* bare cubic TaN(100), distorted, surface Ta atom (bonded to 5 N, and to C of the adsorbate; 0.6 Å below the adsorbate-free surface's top heavy atom) beside intact adsorbed pyridine, coverage 0.65 per nm²: r²SCAN+rVV10 (remark: the thin slab distorts; the surface is metastable, as it has a lower form) length of the shortest tantalum–nitrogen bond 2.17 Å, maximum Ta–N bond length 2.28 Å, interatomic distance of the Ta-C bond (substrate to adsorbate) 2.32 Å
* monoclinic ordered Ga0.125Al0.875N [Cm], substitutional Hf impurity at the Al site, ordered-alloy cell, site 4b, N coordination number 4, mean interatomic distance to these N atoms 1.89 Å: DFT-HSE06 (remark: a lower state may be missing; a further charge may be stable; this method missed its lab check) upper limit of the stable charge-state range 1 e